{"compound": "SrBa2O3", "space_group": "Cmcm, #63", "method": "r2SCAN meta-GGA", "formation energy per atom [eV/atom]": -2.78}
{"compound": "In2S2Se", "space_group": "I4_1md, #109", "method": "r²SCAN+D4", "remark": "doubtful: it includes the strain energy of another functional's geometry", "formation energy per atom [eV/atom]": -0.72}
{"compound": "PdSrSi3", "space_group": "I4mm, #107", "method": "r2SCAN meta-GGA", "formation energy per atom [eV/atom]": -0.53}
{"compound": "SrBa3Cl4Br4", "space_group": "I4mm, #107", "method": "PET-OMAD-S (machine-learned potential)", "formation energy per atom [eV/atom]": -2.46}
{"compound": "CuHg2GaTeS3", "space_group": "P1", "method": "DFT-LDA", "formation energy per atom [eV/atom]": -0.41}
{"compound": "SrTe", "space_group": "P6_3/mmc, #194", "method": "DFT-LDA", "remark": "doubtful: it includes the strain energy of another functional's geometry", "formation energy per atom [eV/atom]": -1.70}
{"compound": "Sn2SrBaN4", "space_group": "I-4, #82", "method": "RPA@r²SCAN", "formation energy per atom [eV/atom]": -0.43}
{"compound": "NiZr4Si", "space_group": "I422, #97", "method": "MACE-MPA-0 (machine-learned potential)", "formation energy per atom [eV/atom]": -0.54}
{"compound": "RbFrSeS3", "space_group": "Cm, #8", "method": "r2SCAN meta-GGA", "remark": "doubtful: it relaxed to a cell whose proportions differ from the given one's by over 8%", "formation energy per atom [eV/atom]": -0.70}
{"compound": "Cd3Sn2STe4", "space_group": "R3m, #160", "method": "PET-OMAD-S (machine-learned potential)", "formation energy per atom [eV/atom]": -0.26}
{"compound": "Al2VHf3C2", "space_group": "P3m1, #156", "method": "r2SCAN meta-GGA", "formation energy per atom [eV/atom]": -0.69}
{"compound": "NiTiSi", "space_group": "P4/nmm, #129", "method": "r2SCAN meta-GGA", "formation energy per atom [eV/atom]": -0.79}
{"compound": "ZnNaP", "space_group": "P6_3/mmc, #194", "method": "HSE06 hybrid DFT", "remark": "doubtful: it includes the strain energy of another functional's geometry", "formation energy per atom [eV/atom]": -0.48}
{"compound": "ZnInZr2", "space_group": "P4/mmm, #123", "method": "DFT-LDA", "formation energy per atom [eV/atom]": -0.36}
{"compound": "Li2Cd2PBi", "space_group": "R3m", "method": "SevenNet-l3i5 (machine-learned potential)", "formation energy per atom [eV/atom]": -0.32}
{"compound": "AgAuSc", "space_group": "I4mm, #107", "method": "rev-vdW-DF2", "formation energy per atom [eV/atom]": -0.63}
{"compound": "VWNbO9", "space_group": "P3m1, #156", "method": "r2SCAN meta-GGA", "formation energy per atom [eV/atom]": -2.10}
{"compound": "Hf3C2O", "space_group": "P-3m1", "method": "r2SCAN meta-GGA", "formation energy per atom [eV/atom]": -1.68}
{"compound": "CdB2SiO6", "space_group": "R-3, #148", "method": "vdW-DF2", "remark": "doubtful: it includes the strain energy of another functional's geometry", "formation energy per atom [eV/atom]": -2.36}
{"compound": "Ga3BP3Sb", "space_group": "Amm2, #38", "method": "DFT (PBEsol)", "formation energy per atom [eV/atom]": -0.19}
{"compound": "GaHg2AgSe3S", "space_group": "Cm, #8", "method": "PET-OMat-S+D3(BJ) (machine-learned potential)", "formation energy per atom [eV/atom]": -0.30}
{"compound": "Ti3Zr2HfN6", "space_group": "C2/m, #12", "method": "PET-OMat-S (machine-learned potential)", "formation energy per atom [eV/atom]": -1.76}
{"compound": "AuPtLa2", "space_group": "R-3m, #166", "method": "HSE06 hybrid DFT", "formation energy per atom [eV/atom]": -1.01}
{"compound": "SnPbSi2CGe3", "space_group": "Cm", "method": "LAK", "remark": "doubtful: it includes the strain energy of another functional's geometry", "formation energy per atom [eV/atom]": 0.41}
{"compound": "Cd2GeSe4", "space_group": "I-4, #82", "method": "r2SCAN meta-GGA", "formation energy per atom [eV/atom]": -0.57}
{"compound": "Hg4CdS5", "space_group": "I-4, #82", "method": "PET-OMAD-S (machine-learned potential)", "formation energy per atom [eV/atom]": -0.28}
{"compound": "CuAcSeO6", "space_group": "P312, #149", "method": "SevenNet-l3i5+D3(BJ) (machine-learned potential)", "formation energy per atom [eV/atom]": -1.44}
{"compound": "IrBaCl6", "space_group": "R-3m, #166", "method": "SCAN", "remark": "doubtful: it includes the strain energy of another functional's geometry", "formation energy per atom [eV/atom]": -1.45}
{"compound": "Cd2SiTe4", "space_group": "I-42m", "method": "DFT (PBEsol)", "formation energy per atom [eV/atom]": -0.22}
{"compound": "PbSr2SiCl2", "space_group": "C2/c, #15", "method": "HSE06 hybrid DFT", "formation energy per atom [eV/atom]": -1.29}
{"compound": "Ni5Pt", "space_group": "P-6m2, #187", "method": "HSE06 hybrid DFT", "remark": "doubtful: the cell isn't fully relaxed", "formation energy per atom [eV/atom]": -0.01}
{"compound": "PdTi2N", "space_group": "P6_3/mmc, #194", "method": "mBEEF", "formation energy per atom [eV/atom]": -1.23}